Simulation summary

Within RPBE//rev-vdW-DF2, the reaction MoBr4(g) + SiH4(g) → Mo(s) + SiBr4(g) + 2 H2(g) (remark: this method missed its lab check, putting depositions too far uphill) is found to have a ZPE-uncorrected reaction energy (electronic energies only) of -1.59 eV, a reaction free energy at 200 °C with each gas at 1 bar of -1.92 eV, a reaction free energy at 300 °C with each gas at 1 bar of -1.98 eV and a reaction free energy at 400 °C with each gas at 1 bar of -2.04 eV. Within optB88-vdW//rev-vdW-DF2, the reaction Ru(C6H6)(tmm)(g) + 10/3 HCHO(g) → Ru(s) + 5 C2H2(g) + 10/3 CO(g) + 13/3 H2(g) (tmm: trimethylenemethane) (remark: this method missed its lab check, putting depositions too far uphill) is found to have a ZPE-uncorrected reaction energy (electronic energies only) of 11.17 eV, a reaction free energy at 200 °C with each gas at 1 bar of 4.05 eV, a reaction free energy at 300 °C with each gas at 1 bar of 2.82 eV and a reaction free energy at 400 °C with each gas at 1 bar of 1.57 eV.